First-principles data

When Ga-doped diamond (Fd-3m) with [Ga] = 2.8×10²¹ cm⁻³ (1.56 at.% on C sites) (periodic dopants in charge state q = 0, undoped lattice parameters from r2SCAN, w/o SOC) is calculated with LAK on r²SCAN geometries (remark: not checked against measurements; its carriers are neither clearly free nor bound), the energy shift of the bottom of the conduction band on doping, with the cores of the host atoms lined up is 0.080 eV, the band-unfolding weight of the CBM state is 92 %, the CBM weight on Ga is 2.5 % and the conduction band edge spin splitting (minority minus majority) is 0.004 eV.
We ran r²SCAN on r²SCAN+rVV10 geometries on 2H-MoS$_2$ (P63/mmc) substitutionally doped with carbon to 7.7×10²⁰ cm⁻³ (2.08% of the sulfur sites) (non-SOC calculation, bulk layered phase, ordered array of charge-neutral dopants, undoped lattice constants from r2SCAN+rVV10) (remark: not checked against measurements) and found that its energy shift of the bottom of the conduction band on doping, with the cores of the host atoms lined up is 0.066 eV, its band-unfolding weight of the CBM state is 90 % and its CBM weight on C is 0.4 %.